DFT results

BaHg₅(10-11) slab (P6/mmm); DFT-r2SCAN; surface energy σ 0.40 J/m²
Ge3P4 (I-42m), (101) surface; DFT-r2SCAN (remark: may be polar); surface energy σ 0.70 J/m²
Ca₂Y₃Te₄Cl₂ (P-3m1); r2SCAN+rVV10; ΔR between polarizations at 555 nm 2 points
AgThNSe (P4/nmm); DFT-r2SCAN; heat of formation -1.45 eV/atom
Ca₂TaNbO₄F₂ (Pm), temperature: 300; Boltzmann equation in r2SCAN; r2SCAN BTE lattice thermal conductivity at 300 K, averaged over x, y and z 7.73 W/m·K; lattice thermal conductivity along the least conductive direction at 300 K (r2SCAN) 2.38 W/m·K; κ_ph anisotropy (most conductive over least conductive direction) at T = 300 K in r2SCAN 4.4; mean phonon Γ/ω (r2SCAN, 300 K) 1.5 %; wave-like tunneling fraction of the lattice thermal conductivity at 300 K from the Boltzmann transport equation with r2SCAN 10.49 %
WTe₃O₉ (P1); r2SCAN+rVV10; magnetic moment per atom 0.00 Bohr magnetons per atom
CsLiGa₂S₂Cl₄ (P1); HSEsol; theoretical VBM–CBM gap 4.78 eV
TiV2C3 (P21/m), spin-orbit: if heavy; isotropic Eliashberg theory in r2SCAN; superconducting T_c within the isotropic approximation to Eliashberg theory 8.0 K